F4 Hg1 Mo1 Na2 (I4/mmm, tetragonal) by hybrid DFT (HSE06) → largest atomic magnetic moment 1.91 μB, saturation magnetisation μ_0M_s 0.00 T
As1 K2 Mn1 (P4/nmm, tetragonal) by DFT (r2SCAN) → largest atomic magnetic moment 4.02 μB, saturation magnetisation μ_0M_s 0.00 T, magnitude of the spin polarization at the Fermi level 0.0 %, energy of the lowest non-ferromagnetic order relative to the ferromagnetic state -308 meV per magnetic atom
Pa3 Sb5 V1 (P6₃/mcm, hexagonal) by r2SCAN+rVV10 → largest atomic magnetic moment 2.33 μB, saturation magnetisation μ_0M_s 0.33 T, magnitude of the spin polarization at the Fermi level 70 %, energy of the lowest non-ferromagnetic order relative to the ferromagnetic state 8 meV per magnetic atom
Fe1 O3 Zn2 (P2₁, monoclinic) by r2SCAN+U → largest atomic magnetic moment 3.30 μB, saturation magnetisation μ_0M_s 0.00 T, energy of the lowest non-ferromagnetic order relative to the ferromagnetic state -48 meV per magnetic atom
La2 Na1 O6 Rh1 (P2₁/c, monoclinic) by DFT (r2SCAN) (remark: the magnetic order is undecided) → largest atomic magnetic moment 0.93 μB, saturation magnetisation μ_0M_s 0.18 T, energy of the lowest non-ferromagnetic order relative to the ferromagnetic state 3 meV per magnetic atom
Ba1 Lu2 Ni1 O5 (Immm, orthorhombic) by DFT (PBE) → largest atomic magnetic moment 1.38 μB, saturation magnetisation μ_0M_s 0.00 T, energy of the lowest non-ferromagnetic order relative to the ferromagnetic state -146 meV per magnetic atom
Ni3 O6 Sr2 (R-3c, rhombohedral) by r2SCAN+U (remark: the magnetic order is undecided) → largest atomic magnetic moment 1.68 μB, saturation magnetisation μ_0M_s 0.00 T, energy of the lowest non-ferromagnetic order relative to the ferromagnetic state 0.0 meV per magnetic atom
Cr2SiB2 (P63/mmc) by DFT (r2SCAN) → largest atomic magnetic moment 1.39 μB, saturation magnetisation μ_0M_s 0.00 T, magnitude of the spin polarization at the Fermi level 0.0 %, energy of the lowest non-ferromagnetic order relative to the ferromagnetic state -79 meV per magnetic atom
LaCoNS (P63mc) by r2SCAN+rVV10 → largest atomic magnetic moment 2.09 μB, saturation magnetisation μ_0M_s 0.00 T, energy of the lowest non-ferromagnetic order relative to the ferromagnetic state -31 meV per magnetic atom
Co5 Pd1 (P4/mmm, tetragonal) by DFT (r2SCAN) → largest atomic magnetic moment 2.10 μB, saturation magnetisation μ_0M_s 1.66 T, magnitude of the spin polarization at the Fermi level 71 %, energy of the lowest non-ferromagnetic order relative to the ferromagnetic state 15 meV per magnetic atom
Cl1 Co2 I3 (C2, monoclinic) by hybrid DFT (HSE06) → largest atomic magnetic moment 2.56 μB, saturation magnetisation μ_0M_s 0.00 T, energy of the lowest non-ferromagnetic order relative to the ferromagnetic state -27 meV per magnetic atom
Au1 Cs2 Ni1 O4 (Amm2, orthorhombic) by r2SCAN+U → largest atomic magnetic moment 0.83 μB, saturation magnetisation μ_0M_s 0.00 T, energy of the lowest non-ferromagnetic order relative to the ferromagnetic state -2 meV per magnetic atom
Ba2 Co2 O5 (P2₁, monoclinic) by r2SCAN+U → largest atomic magnetic moment 2.69 μB, saturation magnetisation μ_0M_s 0.00 T, energy of the lowest non-ferromagnetic order relative to the ferromagnetic state -194 meV per magnetic atom
Eu1 P1 Sn1 (P4/nmm, tetragonal) by DFT (r2SCAN) → largest atomic magnetic moment 6.68 μB, saturation magnetisation μ_0M_s 0.98 T, magnitude of the spin polarization at the Fermi level 71 %, energy of the lowest non-ferromagnetic order relative to the ferromagnetic state 5 meV per magnetic atom
Ga4 Sr1 Yb1 (P6/mmm, hexagonal) by DFT (r2SCAN) → largest atomic magnetic moment 0.22 μB, saturation magnetisation μ_0M_s 0.02 T, magnitude of the spin polarization at the Fermi level 57 %, energy of the lowest non-ferromagnetic order relative to the ferromagnetic state 1 meV per magnetic atom
Sr2CrO3Br (P4/nmm) by r2SCAN+U+rVV10 → largest atomic magnetic moment 2.27 μB, saturation magnetisation μ_0M_s 0.00 T, energy of the lowest non-ferromagnetic order relative to the ferromagnetic state -10 meV per magnetic atom